DFT results

crystal; case; functional; remark; result
Ge(100)-(2×1), with one H on each dimer atom; reaction Ge-H* + TiCl4 → Ge-Cl* + TiHCl3 (ligand's swap with surface hydrogen), 1.28 nm² cell; r2SCAN+rVV10; -; "R(Ge-Cl) in the transition-state geometry, new bond 2.39 Å; R(Ti-H) in the transition-state geometry, new bond 1.74 Å; transition-state interatomic distance of the Ge–H bond broken in the reaction 2.04 Å; transition-state interatomic distance of the Ti–Cl bond broken in the reaction 2.48 Å; minimum possible magnitude of the imaginary frequency at the saddle point 53 cm^-1"
Si0.5Ge0.5(100)-(2×1), with one Cl on each dimer atom; "etch step (*Si)2GeCl2 + HCl(g) → (*Si)GeCl3 + *SiH (HCl breaking the Ge-Si back bond; once the site has reacted with 1 HCl), at the Ge that starts bonded to Cl at 2.17, Cl at 2.19, Si at 2.41 and Si at 2.43 Å, whose 2.43 Å bond breaks, 1.22 nm² cell"; r2SCAN+rVV10; "includes the strain of a crowded layer; one random arrangement of the alloy"; "Ge-Cl distance at the transition state (a bond that the reaction forms) 2.51 Å; Si-H distance at the transition state (a bond that the reaction forms) 1.96 Å; chlorine–hydrogen separation in the transition state for the bond that breaks 1.43 Å; germanium–silicon separation in the transition state for the bond that breaks 3.22 Å; lower limit on the imaginary-mode frequency ν_i at the saddle point 465 cm^-1"